Q: What does r2SCAN on HSE06 geometries give for Au_Ga in wurtzite gallium nitride (charge 0, spin 1, about Cs symmetry, nucleus: Ga with 4 N at 1.94 to 1.95 Å, 3.24 Å from the atom with the most spin, mean of 2 alike) (remark: the ground state is unsure; the isotropic part lacks core polarization; in a test radical the isotropic part was over 25% off the all-electron value)?
A: The isotropic ⁶⁹Ga hyperfine coupling a is -27.9 MHz and the axial ⁶⁹Ga hyperfine coupling b (A∥ = a + 2b) is -0.44 MHz.